crystal, symmetry, system, theory, result
monoclinic CuPdCa₃ (0 1 0) surface, "P2₁/m, #11", film 6.3 angstroms in thickness, DFT-PBEsol, γ_surf 0.76 J/m²
rhombohedral GaS, "R-3m, #166", "Cu replacing Ga, 1 of 14 replaced", HSE06+D3(BJ), energy of substitution 1.98 eV
tetragonal Ni₂Co₂Pt₃FePd₂, "I4mm, #107", -, PET-OMat-S (machine-learned potential), atomic volume 13.4 Å³ per atom
orthorhombic VCdO₃, "Pnma, #62", -, DFT-HSE06, largest atomic spin magnetic moment 0.784 Bohr magnetons
tetragonal Cu₂NiPt, "I4/mmm, #139", "Pd replacing Ni, 1 of 8 replaced", r2SCAN+rVV10, density of states N(E) averaged over approximately EF ± 0.4 eV 1.018 states/eV per atom; spin polarization near the Fermi level -34.80 %; total magnetic moment per cell 4.23 Bohr magnetons; largest atomic spin magnetic moment 0.614 Bohr magnetons
monoclinic Zn₅CuHf₆, "C2/m, #12", "Ga replacing Zn (site 1 of 3), 1 of 10 replaced", DFT-PBEsol, density of states N(E) averaged over approximately EF ± 0.4 eV 0.600 states/eV per atom
monoclinic Bi₂In₃Ca, "C2/c, #15", -, MS-B86bl, density of states N(E) averaged over approximately EF ± 0.4 eV 0.406 states/eV per atom
orthorhombic SnPbS₂ (0 1 0) surface, "Pmmn, #59", film 5.8 angstroms in thickness, r2SCAN-L, calculated smallest valence-to-conduction band gap at the same k-point 1.631 eV